Computed values

## TeSeO4 (Ima2)
r²SCAN results
enthalpy of formation: -0.90 eV per atom

## Rb4RhO5 (I4)
r²SCAN results
enthalpy of formation: -1.21 eV per atom

## NaGeH$_3$ (sodium germyl) (P2$_1$3)
r²SCAN results
enthalpy of formation: -0.04 eV per atom

## Heusler Cu$_2$TiAl
GGA-PBE results
enthalpy of formation: -0.31 eV per atom

## LiMnAs (P4$_2$22)
r²SCAN results
enthalpy of formation: -0.68 eV per atom

## SrLu$_2$O$_4$ (strontium lutetium oxide) (Pnma)
HSE06 results
enthalpy of formation: -3.43 eV per atom

## Lu$_{10}$O$_{11}$(SeO$_3$)$_4$ (C2/c)
HSE06 results
enthalpy of formation: -2.75 eV per atom

## CsYTe$_2$ (P6$_3$/mmc)
r2SCAN+rVV10 results
enthalpy of formation: -1.67 eV per atom

## LaRe$_3$B$_2$ (P6/mmm)
r²SCAN results
enthalpy of formation: -0.07 eV per atom

## Rb$_2$CrSnCl$_6$ (I4/mmm)
r2SCAN+U+rVV10 results
enthalpy of formation: -1.64 eV per atom

## BaAg$_2$S$_2$ (P$\bar{3}$m1)
HSEsol results
enthalpy of formation: -1.04 eV per atom

## NaCoN (Cmcm)
r²SCAN results
enthalpy of formation: 0.12 eV per atom

## Eu(OH)2Br (P21/m)
r2SCAN+rVV10 results
enthalpy of formation: -1.96 eV per atom

## Ca$_4$CdZnS$_4$ (I4/mmm)
r2SCAN+rVV10 results
enthalpy of formation: -1.77 eV per atom

## IrB$_2$ (iridium diboride) (P6$_3$/mmc)
r²SCAN results
enthalpy of formation: -0.06 eV per atom

## Mn2Au2Al (I4/mmm)
r²SCAN results
enthalpy of formation: -0.31 eV per atom